DFT results

According to r2SCAN, O on Se's site next to a vacancy of Se in 2H-WSe2 (P63/mmc) (2H polytype, at the measured lattice, charge 0, C3v symmetry) has a mean distance from O to 3 W neighbours (for the defect's O) of 2.048 Å and a net spin moment of 0 μB.